Zr5N6 (space group P63/mcm, #193) by r2SCAN → largest atomic moment 0.13 μB, magnetisation 0.00 T, size of the spin polarisation at Fermi level 0.00 %, lead of parallel spins over the best other order -12 meV per magnetic atom
Zn2Si2As3P (space group C2, #5) by HSE06+D3 → calculated band gap 1.72 eV
Nb3GaN (space group Cmcm, #63) by r2SCANh → density 8.35 g/cm³, energy above competing phases 13 meV/atom
BaCa17Ga18Se18S27 (space group P3m1, #156) by vdW-DF-cx → density 3.70 g/cm³, energy above competing phases 51 meV/atom